Simulation summary

When C_O + H near the a-Al$_{2}$O$_{3}$/bixbyite-In$_{2}$O$_{3}$(001) interface (2.5 Å inside the bixbyite In$_{2}$O$_{3}$ layer, measured from interface 1) is calculated with HSE06 (remark: one site in one model; one charge is only metastable; includes a wider rearrangement of the stack; this method missed its lab check), the +1/0 transition level above the VBM of bixbyite In$_{2}$O$_{3}$ is 2.93 eV.